Crystal  System  Functional  Remark  Result
pair of neutral C and Al atoms in vacuum  lowest-energy electronic solution found, vs. two non-interacting atoms  scalar-relativistic LDA  not checked against measurements  interaction energy (0.7 Å apart) 79.13 eV; interaction energy (0.8 Å apart) 50.74 eV; interaction energy (0.9 Å apart) 33.48 eV; interaction energy (1 Å apart) 21.82 eV; interaction energy (1.1 Å apart) 13.52 eV; interaction energy (1.2 Å apart) 7.705 eV
pair of neutral He and Y atoms in vacuum  lowest-energy electronic solution found, vs. two non-interacting atoms  scalar-relativistic LDA  not checked against measurements  interaction energy (3.5 Å apart) 0.001 eV
pair of neutral Ca and Zn atoms in vacuum  lowest-energy electronic solution found, vs. two non-interacting atoms  scalar-relativistic LDA  not checked against measurements  interaction energy (3 Å apart) -0.183 eV; interaction energy (3.25 Å apart) -0.249 eV
pair of neutral Sc and Os atoms in vacuum  lowest-energy electronic solution found, vs. two non-interacting atoms  scalar-relativistic ωB97M-V  not checked against measurements  interaction energy (0.7 Å apart) 655.2 eV; interaction energy (0.8 Å apart) 377.2 eV; interaction energy (0.9 Å apart) 220.7 eV
an isolated pair of neutral Ba and Pt atoms  lowest electronic state found, relative to the separate atoms  scalar-relativistic ωB97M-V  not checked against measurements  interaction energy (0.9 Å apart) 547.3 eV; interaction energy (1 Å apart) 340.0 eV; interaction energy (1.1 Å apart) 211.8 eV
an isolated pair of neutral B and Sb atoms  lowest electronic state found, relative to the separate atoms  scalar-relativistic PBE0  not checked against measurements  interaction energy (0.125 Å apart) 11573.5 eV; interaction energy (0.15 Å apart) 8436.9 eV; interaction energy (0.2 Å apart) 4962.9 eV; interaction energy (0.25 Å apart) 3116.3 eV; interaction energy (0.3 Å apart) 2049.3 eV; interaction energy (0.35 Å apart) 1412.2 eV
pair of neutral Si and Ni atoms in vacuum  lowest-energy electronic solution found, vs. two non-interacting atoms  scalar-relativistic ωB97M-V  not checked against measurements  interaction energy (1.8 Å apart) -1.890 eV
pair of neutral N and Kr atoms in vacuum  lowest-energy electronic solution found, vs. two non-interacting atoms  scalar-relativistic ωB97M-V  not checked against measurements  interaction energy (1.5 Å apart) 5.222 eV; interaction energy (1.6 Å apart) 3.943 eV; interaction energy (1.8 Å apart) 2.762 eV; interaction energy (2 Å apart) 2.107 eV; interaction energy (2.2 Å apart) 1.120 eV; interaction energy (2.4 Å apart) 0.566 eV
an isolated pair of neutral Rb and Tl atoms  lowest electronic state found, relative to the separate atoms  scalar-relativistic ωB97M-V  not checked against measurements; lacks spin-orbit coupling, which matters here  interaction energy (1.8 Å apart) 13.80 eV; interaction energy (2 Å apart) 7.092 eV; interaction energy (2.2 Å apart) 3.574 eV; interaction energy (2.4 Å apart) 1.696 eV; interaction energy (2.6 Å apart) 0.710 eV; interaction energy (2.8 Å apart) 0.228 eV
pair of neutral Y and Mo atoms in vacuum  lowest-energy electronic solution found, vs. two non-interacting atoms  scalar-relativistic Hartree-Fock  not checked against measurements  interaction energy (2.2 Å apart) 2.368 eV
pair of neutral H and In atoms in vacuum  lowest-energy electronic solution found, vs. two non-interacting atoms  scalar-relativistic LDA  not checked against measurements  interaction energy (0.25 Å apart) 646.6 eV; interaction energy (0.3 Å apart) 439.4 eV; interaction energy (0.35 Å apart) 305.0 eV; interaction energy (0.4 Å apart) 215.3 eV; interaction energy (0.45 Å apart) 154.8 eV; interaction energy (0.5 Å apart) 113.4 eV
pair of neutral Cu and W atoms in vacuum  lowest-energy electronic solution found, vs. two non-interacting atoms  scalar-relativistic r2SCAN  not checked against measurements; lacks spin-orbit coupling, which matters here  interaction energy (1.6 Å apart) 6.994 eV; interaction energy (1.8 Å apart) 1.386 eV; interaction energy (2 Å apart) -0.950 eV; interaction energy (2.2 Å apart) -1.809 eV
an isolated pair of neutral Ti and Cs atoms  lowest electronic state found, relative to the separate atoms  scalar-relativistic MP2  not checked against measurements; less sure, as one determinant describes the pair poorly  interaction energy (2.4 Å apart) 1.349 eV; interaction energy (2.6 Å apart) 0.850 eV
pair of neutral Na and Sn atoms in vacuum  lowest-energy electronic solution found, vs. two non-interacting atoms  scalar-relativistic PBE0  not checked against measurements; the basis may hold a barely bound electron too tightly  interaction energy (0.2 Å apart) 9923.7 eV
pair of neutral Rh and Lu atoms in vacuum  lowest-energy electronic solution found, vs. two non-interacting atoms  scalar-relativistic PBE0  not checked against measurements  interaction energy (1.4 Å apart) 24.42 eV; interaction energy (1.5 Å apart) 12.50 eV; interaction energy (1.6 Å apart) 5.156 eV; interaction energy (1.8 Å apart) -1.901 eV; interaction energy (2 Å apart) -4.085 eV
pair of neutral K and I atoms in vacuum  lowest-energy electronic solution found, vs. two non-interacting atoms  scalar-relativistic ωB97M-V  not checked against measurements  interaction energy (0.6 Å apart) 1026.5 eV; interaction energy (0.7 Å apart) 617.8 eV; interaction energy (0.8 Å apart) 397.9 eV; interaction energy (0.9 Å apart) 267.6 eV; interaction energy (1 Å apart) 185.3 eV; interaction energy (1.1 Å apart) 129.6 eV
pair of neutral Cr and Tc atoms in vacuum  lowest-energy electronic solution found, vs. two non-interacting atoms  scalar-relativistic CCSD(T)  not checked against measurements  interaction energy (0.3 Å apart) 6934.0 eV; interaction energy (0.35 Å apart) 4626.9 eV; interaction energy (0.4 Å apart) 3224.9 eV; interaction energy (0.45 Å apart) 2314.6 eV; interaction energy (0.5 Å apart) 1696.0 eV; interaction energy (0.6 Å apart) 959.2 eV
pair of neutral Sc and Ta atoms in vacuum  lowest-energy electronic solution found, vs. two non-interacting atoms  scalar-relativistic PBE0  not checked against measurements  interaction energy (0.3 Å apart) 8666.4 eV; interaction energy (0.35 Å apart) 5776.3 eV; interaction energy (0.4 Å apart) 3951.5 eV; interaction energy (0.45 Å apart) 2754.3 eV; interaction energy (0.5 Å apart) 1968.0 eV; interaction energy (0.6 Å apart) 1076.4 eV
pair of neutral Rh and Ta atoms in vacuum  lowest-energy electronic solution found, vs. two non-interacting atoms  scalar-relativistic MP2  not checked against measurements; less sure, as one determinant describes the pair poorly  interaction energy (0.8 Å apart) 629.5 eV
pair of neutral S and Pt atoms in vacuum  lowest-energy electronic solution found, vs. two non-interacting atoms  scalar-relativistic Hartree-Fock  not checked against measurements  interaction energy (0.3 Å apart) 7323.2 eV; interaction energy (0.35 Å apart) 4916.7 eV; interaction energy (0.4 Å apart) 3411.2 eV; interaction energy (0.45 Å apart) 2412.4 eV; interaction energy (0.5 Å apart) 1740.5 eV; interaction energy (0.6 Å apart) 966.6 eV
pair of neutral H and Ge atoms in vacuum  lowest-energy electronic solution found, vs. two non-interacting atoms  scalar-relativistic MP2  not checked against measurements  interaction energy (1.2 Å apart) -0.889 eV; interaction energy (1.3 Å apart) -1.881 eV
pair of neutral Fe and Rb atoms in vacuum  lowest-energy electronic solution found, vs. two non-interacting atoms  scalar-relativistic r2SCAN  not checked against measurements  interaction energy (2 Å apart) 1.436 eV; interaction energy (2.2 Å apart) 0.389 eV; interaction energy (2.4 Å apart) -0.203 eV; interaction energy (2.6 Å apart) -0.543 eV
pair of neutral Be and Ga atoms in vacuum  lowest-energy electronic solution found, vs. two non-interacting atoms  scalar-relativistic Hartree-Fock  not checked against measurements  interaction energy (0.35 Å apart) 709.4 eV; interaction energy (0.4 Å apart) 516.3 eV; interaction energy (0.45 Å apart) 385.1 eV; interaction energy (0.5 Å apart) 289.5 eV; interaction energy (0.6 Å apart) 164.8 eV; interaction energy (0.7 Å apart) 96.88 eV
pair of neutral Rh and Au atoms in vacuum  lowest-energy electronic solution found, vs. two non-interacting atoms  scalar-relativistic PBE0  not checked against measurements  interaction energy (0.9 Å apart) 435.8 eV; interaction energy (1 Å apart) 267.8 eV; interaction energy (1.1 Å apart) 168.7 eV; interaction energy (1.2 Å apart) 108.0 eV; interaction energy (1.3 Å apart) 69.36 eV; interaction energy (1.4 Å apart) 44.33 eV